DFT results

Crystal	Symmetry	Case	Theory	Remark	Result
La₄Mg₃	Cmmm, No. 65	-	DFT-HSE06	-	density of electronic states g(E) within roughly 0.4 eV on either side of the Fermi level 1.156 states/eV per atom
Zn₆AuPt₂	C2/m, No. 12	silver on the zinc site (Ag_Zn) (next to 3 Au, 4 Pt and 5 Zn), 1 in 24	HSEsol	-	density of electronic states g(E) within roughly 0.4 eV on either side of the Fermi level 0.217 states/eV per atom
Ag₃Au₂Ni₄	C2/m, No. 12	-	HISS	-	density of electronic states g(E) within roughly 0.4 eV on either side of the Fermi level 0.222 states/eV per atom; spin polarization around the Fermi energy -4.96 %; highest spin magnetic moment among all atomic sites 1.002 μ_B
YbNi5	P6/mmm	Fe substituting for Ni (8-fold site), 1 in 30	SOGGA	4f moments left out	density of electronic states g(E) within roughly 0.4 eV on either side of the Fermi level 1.398 states/eV per atom; spin polarization around the Fermi energy -37.39 %; total spin magnetic moment of the cell 15 μ_B; highest spin magnetic moment among all atomic sites 2.684 μ_B
SnNb₂Ca₂Ge	Cmcm, No. 63	-	DFT-PBEsol	-	density of electronic states g(E) within roughly 0.4 eV on either side of the Fermi level 0.606 states/eV per atom; highest Γ-point phonon frequency of the simulation cell 251.9 cm^-1; ΔH_mix relative to CaNbGe (I4/mmm) and CaNbSn (I4/mmm) 18.63 meV per atom
NbZr₃N₄	R-3m, No. 166	tantalum on the niobium site (Ta_Nb), 1 in 4	DFT-PBEsol	-	density of electronic states g(E) within roughly 0.4 eV on either side of the Fermi level 0.362 states/eV per atom
NbZr₄C₂N₃	R3m, No. 160	tin on the zirconium site (Sn_Zr) (site 2 of 4), 25% Sn	DFT-r2SCAN	-	density of electronic states g(E) within roughly 0.4 eV on either side of the Fermi level 0.197 states/eV per atom
BiAg₃Ca₄	R-3m, No. 166	-	DFT (LDA)	-	density of electronic states g(E) within roughly 0.4 eV on either side of the Fermi level 0.521 states/eV per atom